Computed values

Within DFT (r2SCAN), Sc3ZrO (P4/mmm) (remark: the crystal is unstable) is found to have an energy released on reaction with solid magnesium of 0.77 eV per Mg atom.